Calculated properties

Task: estimate the EV93 result for Eu<sub>2</sub>H<sub>3</sub>Br in P-3m1, no. 164.
Answer: magnetic moment 2.33 μ_B/atom